DFT results

Crystal & Space group & Theory & Remark & Result \\
\hline
C20H25NO5 & P1, No. 1 & r2SCAN+rVV10 shifted to the HSE06 gap & - & refractive index extrapolated to infinite wavelength 1.68; high-frequency dielectric constant 2.82; index of refraction n for 589 nm light 1.71; birefringence in the long-wavelength limit 0.149; Δn(589 nm) 0.170; V-number 35 \\
BaPb2F6 & C2/m & r2SCAN shifted to the HSE06 gap + SOC & - & refractive index extrapolated to infinite wavelength 1.63; high-frequency dielectric constant 2.65; index of refraction n for 589 nm light 1.66; birefringence in the long-wavelength limit 0.027; Δn(589 nm) 0.029; V-number 31 \\
C8H19ClGaN & P-1, No. 2 & r2SCAN+rVV10 & - & mean Bader charge on nitrogen atoms -1.26 e; mean Bader charge on hydrogen atoms 0.01 e; mean Bader charge on gallium atoms 1.47 e; mean Bader charge on carbon atoms 0.03 e; mean Bader charge on chlorine atoms -0.65 e \\
Ca2Pd3Bi4 & I4/mmm, No. 139 & r2SCAN+rVV10 & - & mean Bader charge on calcium atoms 1.43 e; mean Bader charge on palladium atoms -0.68 e; mean Bader charge on bismuth atoms -0.20 e \\
BaAl4 & I4/mmm, No. 139 & DFT (r2SCAN) & - & g(E_F) 0.23 per eV per atom \\
KNa2P3O9 & P-1, No. 2 & r2SCAN + SOC & - & hole-band spin splitting 0.00 meV; valence-band spin-splitting strength α_v 0.00 eV Å; spin-splitting energy ΔE (CB) 0.00 meV; CB spin-splitting coefficient α 0.00 eV Å \\
ScZn5 & C2/m, No. 12 & DFT (r2SCAN) & - & shortest Zn–Zn bond length 2.51 Å; distance between the nearest scandium and zinc atoms 2.87 Å \\
Ti2Co2PdAl5 & P4/mbm, No. 127 & DFT (r2SCAN) & - & ΔE_f -0.50 eV atom⁻¹ \\
Li4MnCr3O8 & C2/m, No. 12 & r2SCAN+U & - & ΔE_f -2.34 eV atom⁻¹ \\
ScTe2 & C2/m, No. 12 & r2SCAN+rVV10 & - & N_3d(E_F) of Sc in states/(eV·Sc atom) 0.15; N_5s(E_F) of Te in states/(eV·Te atom) 0.006; N_5p(E_F) of Te in states/(eV·Te atom) 0.13 \\
Sc4GaGeC2 & P-6m2, No. 187 & DFT (r2SCAN) & metallic, and in good metals electrons carry most of the heat & ratio of bulk to shear moduli (K/G) 1.44; longitudinal wave velocity 6.76 km s⁻¹; transverse wave speed c_T 4.06 km s⁻¹; average sound speed v_avg 4.49 km s⁻¹; Θ_D 520 K; minimum lattice thermal conductivity 1.3 W m⁻¹ K⁻¹ \\
La4MgZn2Al & R-3m, No. 166 & DFT (r2SCAN) & - & 5d orbital population per La atom (occupied states) 2.6; centroid of the occupied La 5d PDOS (E_F = 0) -1.41 eV; 4f orbital population per La atom (occupied states) 0.1; centroid of the occupied La 4f PDOS (E_F = 0) -0.81 eV; 3d orbital population per Zn atom (occupied states) 10; centroid of the occupied Zn 3d PDOS (E_F = 0) -7.06 eV \\